crystal, symmetry, case, method, longest O–neighbour distance in the first coordination sphere [angstrom], avg. transverse strain εT [%]
Na4H2O2BrCl, "Pm, No. 6", -2% [010] uniaxial strain, hybrid DFT (HSE06), 0.962, 0.615